trigonal ZnHgSeTe in P3m1, no. 156, biaxially strained by +1.5% in the (001) plane by DFT-r2SCAN → strain perpendicular to the (001) plane -0.973 %
tetragonal indium monoxide in I4/mmm, no. 139, biaxially strained by +1% in the (001) plane by DFT-r2SCAN → strain perpendicular to the (001) plane -0.685 %
scheelite-type scandium vanadate, biaxially strained by +1.5% in the (001) plane by DFT-r2SCAN → strain perpendicular to the (001) plane -1.359 %
β-MoNi₄, biaxially strained by +1.5% in the (001) plane by DFT-r2SCAN → strain perpendicular to the (001) plane -1.916 %